Calculated properties

We ran rev-vdW-DF2 on Cp/Rh(100) (1.82 nm² cell) and found that its work function Φ at 2.2 nm⁻² is 4.00 eV, its mean atoms-in-molecules (Bader) net charge per adsorbate at 2.2 per square nanometre is -0.26 e, its work function Φ at 2.8 nm⁻² is 3.84 eV, its mean atoms-in-molecules (Bader) net charge per adsorbate at 2.8 per square nanometre is -0.29 e, its work function Φ at 3.3 nm⁻² is 3.74 eV and its mean atoms-in-molecules (Bader) net charge per adsorbate at 3.3 per square nanometre is -0.33 e.
We ran rev-vdW-DF2 on an adlayer of atomic O on Si/Ti-terminated Ti5Si3(0001) (1.44 nm² cell) (remark: the program warned about an electronic state; a lone adsorbate has a lower form) and found that its work function Φ at 0.7 nm⁻² is 4.51 eV.
We ran RPBE on rescaled r²SCAN geometries on a free-standing (100) nanofilm (thickness 1.18 nm) of ScAl (Pm-3m, cubic) (7 atomic layers, both faces Al-terminated) (remark: this method missed its lab check on elements' work functions) and found that its WF is 3.74 eV.
When a free-standing (10-11) nanofilm (thickness 1.13 nm) of tantalum disilicide (P6_222, hexagonal) (29 atomic layers, both faces Si-terminated and cut 0.67 Å above the next Si layer) is calculated with DFT (r2SCAN) (remark: this method missed its lab check on elements' work functions), the WF is 5.17 eV.
When a rearranged form of bare C54-TiSi2(001), after adsorbing 5.1 Br per nm² (1.57 nm² cell) is calculated with rev-vdW-DF2//r²SCAN+rVV10 (remark: a rebuilt layer, which a real surface needn't reach), the work function (WF) is 5.66 eV and the work function change relative to the unmodified surface is 1.07 eV.
When a free-standing (001) nanofilm (thickness 1.84 nm) of palladium monosilicide (Pnma, orthorhombic) (24 atomic layers, both faces Si-terminated and cut 0.73 Å above the next Pd layer) is calculated with RPBE on rescaled r²SCAN geometries (remark: this method missed its lab check on elements' work functions), the WF is 4.52 eV.
When a free-standing (010) nanofilm (thickness 3.22 nm) of zirconium disilicide (Cmcm, orthorhombic) (21 atomic layers, both faces Si-terminated and cut 2.14 Å above the next Zr layer) is calculated with RPBE on rescaled r²SCAN geometries (remark: this method missed its lab check on elements' work functions), the WF is 5.17 eV.
When a free-standing (100) nanofilm (thickness 1.22 nm) of PtAl (P2_13, cubic) (10 atomic layers, both faces Al/Pt-terminated and cut 0.92 Å above the next Al/Pt layer, with 4.2 Cl atoms/nm² adsorbed in an ordered layer on the top face) is calculated with RPBE on rescaled r²SCAN geometries (remark: this method missed its lab check on elements' work functions), the electron work function W, mean of the top and bottom sides is 5.03 eV.
We ran RPBE//r²SCAN+rVV10 on initially unpassivated ZrN(100) with hydrogen adsorbed to an areal density of 1.2 atoms/nm² (0.84 nm² cell) and found that its work function (WF) is 2.96 eV and its work function change relative to the unmodified surface is 0.84 eV.
We ran RPBE on rescaled r²SCAN geometries on a free-standing (0001) nanofilm (thickness 0.71 nm) of tungsten monocarbide (P-6m2, hexagonal) (5 atomic layers, both faces W-terminated, with 6.8 Cl atoms/nm² adsorbed in an ordered layer on the top face) (remark: this method missed its lab check on elements' work functions) and found that its electron work function W, mean of the top and bottom sides is 4.09 eV.
When an adlayer of acac on Al-terminated Ni2Al3(10-11) (1.93 nm² cell, acac: acetylacetonate) is calculated with rev-vdW-DF2, the work function Φ at 0.5 nm⁻² is 3.61 eV, the mean atoms-in-molecules (Bader) net charge per adsorbate at 0.5 per square nanometre is -2.53 e, the work function Φ at 1.0 nm⁻² is 3.38 eV, the mean atoms-in-molecules (Bader) net charge per adsorbate at 1.0 per square nanometre is -2.55 e, the work function Φ at 1.6 nm⁻² is 3.18 eV and the mean atoms-in-molecules (Bader) net charge per adsorbate at 1.6 per square nanometre is -2.55 e.
We ran rev-vdW-DF2 on an adlayer of iPr-amd on Al/Cu-terminated θ-CuAl2(101) (1.88 nm² cell, iPr-amd: N,N'-diisopropylacetamidinate) (remark: the surface itself rearranges; at best metastable in rev-vdW-DF2; may be far too high, as forms that rebuild the surface were set aside) and found that its work function Φ at 2.7 nm⁻² is 2.75 eV and its mean atoms-in-molecules (Bader) net charge per adsorbate at 2.7 per square nanometre is -0.95 e.
When a free-standing 0.8 nm diameter [110] nanowire of Al2Sc (Fd-3m) (15 atoms per repeat, as Al10Sc5) is calculated with RPBE on rescaled r²SCAN geometries (remark: this method missed its lab check on elements' work functions), the WF is 3.57 eV.
When a free-standing (111) nanofilm (thickness 0.64 nm) of tantalum mononitride (Fm-3m, cubic) (5 atomic layers, both faces Ta-terminated) is calculated with DFT (r2SCAN) (remark: this method missed its lab check on elements' work functions), the WF is 4.92 eV.
When I adsorbed on clean Ir(100), coverage 3.4 nm⁻² (1.18 nm² cell) is calculated with rev-vdW-DF2//r²SCAN+rVV10 (remark: r2SCAN+rVV10 missed its lab check on level shifts), the work function (WF) is 4.15 eV and the work function change relative to the unmodified surface is -1.66 eV.
We ran RPBE on rescaled r²SCAN geometries on a freestanding NW (wire axis ∥ [111], D = 1.97 nm) of tantalum metal (Im-3m, cubic) (48 atoms per repeat) (remark: this method missed its lab check on elements' work functions) and found that its WF is 4.31 eV.